DFT results

Compound & Symmetry & System & Method & Remark & M$_{tot}$ per cell [μB] & Maximum local spin moment [μB] \\
\hline
HfSnS2Se2 & P3m1 & Bi substituting for Sn, 1 in 4 & DFT (PBE) & doubtful: the moment doesn't fit the electron count, so bands are partly filled on this k-mesh & 0.552 & 0.079 \\